- AgPbZn2(AsO4)3 (C2/c): r2SCAN shear modulus 31 GPa, Young's modulus 84 GPa
- orthorhombic MgInSbTe (Pmn21, #31): r²SCAN+rVV10 shear modulus 17 GPa, Young's modulus 44 GPa